crystal, symmetry, functional, result
antiperovskite RhFe₃N, -, r2SCAN, reflectance (450 nm) 53 %; reflectance (550 nm) 50 %; reflectance (633 nm) 49 %; reflectance (650 nm) 50 %
ErFe4Al9Si6, P42/nmc, r2SCAN, mean Bader basin volume (Er) 14.5 Å³; mean Bader basin volume (Fe) 21.2 Å³; mean Bader basin volume (Al) 7.6 Å³; mean Bader basin volume (Si) 18.3 Å³